First-principles data

compound  space group  system  method  remark  CBM effective mass [mₑ]
Be2LaO5Sc  Cc, no. 9  -  revTPSS  -  1.12
Mg2TiGeO6  R3  -  DFT-PBE  -  1.35
ordered Ga0.2Al0.8As  I-4, no. 82  -  DFT-PBEsol  doubtful  0.32
BiSbSeTe2  R3m  sheet, 1 layer  RPBE+D3  doubtful: differences from other cells or methods may come from unequal k-meshes, smearings or other settings  0.10